zirconium carbide Zr2C (space group P4_2/mnm, tetragonal)
functional: r²SCAN
volumetric mass density: 6.26 g/cm^3
energy relative to competing phases: 70 meV/atom
cohesive energy: 7.00 eV per atom
Fermi-level density of states: 0.65 per eV per atom

nickel chromium titanium sulfide NiCrTiS4 (space group Imma, orthorhombic)
functional: r²SCAN
net magnetic moment μ: 0.28 μB/atom

magnesium silver antimonide MgAgSb (space group F-43m, cubic), (110)-oriented surface
functional: r²SCAN
electron work function: 4.16 eV

NaSbO2 (space group Pca2_1, orthorhombic)
functional: r2SCAN+rVV10
E_f: -1.65 eV per atom

Ga (space group P42/mnm)
functional: r²SCAN
net magnetic moment μ: 0.00 μB/atom

strontium silver niobium oxide Sr2Ag4Nb3O10 (space group Cmmm, orthorhombic)
functional: r2SCAN+rVV10
net magnetic moment μ: 0.00 μB/atom

bismuth copper oxide BiCu7O12 (space group Im-3, cubic)
functional: r2SCAN+U
calculated bandgap energy: 0.68 eV

magnesium zinc silicide MgZnSi (space group Cmmm, orthorhombic)
functional: r²SCAN
volume per atom: 21.7 Å³/atom

Zn3TiVN5 (space group P21)
functional: r2SCAN with the gap of HSE06, with independent particles
Im(ñ) of the film at 248 nm: 1.43
refractive index n of the film at 248 nm: 3.07

NaAsP2S6 (space group P1, triclinic)
functional: r2SCANh
E_f: -0.45 eV per atom

Rb-Ag compound Rb3Ag (space group P2_1/m, monoclinic)
functional: r²SCAN
net magnetic moment μ: 0.00 μB/atom

cesium gallium antimonide CsGaSb4 (space group Pnma, orthorhombic), gap: G0W0, wavelength: 589, thickness: 30
functional: r2SCAN+rVV10 with independent particles and G0W0's gap, at long wavelengths
independent-particle refractive index in the long-wavelength limit: 3.25
independent-particle birefringence Δn in the long-wavelength limit: 0.284

KNaNb2Se4 (space group P-3m1), start: r²SCAN, carriers: electrons
functional: G0W0@r2SCAN
G₀W₀ conduction-band effective mass in the light-mass direction: 0.50 mₑ
electron effective mass m* from one-shot GW along the axis of largest mass: 0.94 mₑ
assured electron DOS mass m_de from one-shot GW: 2.58 mₑ
G0W0 Fermi surface complexity factor for electrons: 6.7
assured n-type complexity factor calculated with G0W0: 6.7

CaMg3Ge4As8 (space group P-4, tetragonal)
functional: r2SCAN+rVV10
net magnetic moment μ: 0.00 μB/atom

ZnAlNOF6 (space group C2/m, monoclinic)
functional: r2SCAN+rVV10
volume per atom: 12.4 Å³/atom

YW2Si2C (space group P4/mmm)
functional: r²SCAN
E_f: -0.38 eV per atom

cesium protactinium oxide CsPaO3 (space group R-3, rhombohedral)
functional: HSE
E_f: -3.18 eV per atom

Ti-W-Re compound TiWRe2 (space group R-3m, rhombohedral)
functional: Meep, on r2SCAN
extinction ratio of the wire-grid polarizer at 365 nm: 47.7 dB
optical transmittance of the wire grid at a wavelength of 365 nm: 60 %

Mg4HgSiB4 (space group P-6m2, hexagonal)
functional: r²SCAN
net magnetic moment μ: 0.00 μB/atom

Ce3Be3Al2O12 (space group Ia-3d), (100) surface
functional: r²SCAN
remark: may be polar
surface formation energy: 1.46 J m-2

barium calcium vanadium oxide BaCaV2O7 (space group Pnma, orthorhombic)
functional: r2SCAN+rVV10
net magnetic moment μ: 0.00 μB/atom

indium aluminum nitride InAlN2 (space group Pna2_1, orthorhombic)
functional: r²SCAN
calculated minimum direct band gap: 2.04 eV
experiment: Al0.5In0.5N (alloy, wurtzite, P63mc): optical gap 2.56 eV (film, sputtered on sapphire, degenerate n-type 10^20-10^21 cm-3, Burstein-Moss shifted)

In2GeTe3 (space group Immm, orthorhombic)
functional: r2SCAN+rVV10
E_f: -0.25 eV per atom

copper indium telluride CuIn5Te8 (space group I-4m2, tetragonal), temperature: 300
functional: r2SCAN+rVV10
LTC in the direction of easiest heat flow at 300 K from the phonon Boltzmann equation at the r2SCAN level: 3.01 W/(m·K)
r2SCAN-BTE orientationally averaged lattice thermal conductivity at 300 K in the isotopically pure limit: 3.03 W/(m·K)
fractional four-phonon contribution to the inverse lifetime of heat-carrying phonons at 300 K from Boltzmann transport theory at the r2SCAN level: 13.3 %
phonon MFP at 50% of cumulative κ_L at 300 K from the Boltzmann transport equation with r2SCAN: 51.0 nm
κ_lat along the a axis at 300 K from the phonon Boltzmann equation in r2SCAN: 2.99 W/(m·K)
κ_lat,b (300 K, BTE, r2SCAN): 2.99 W/(m·K)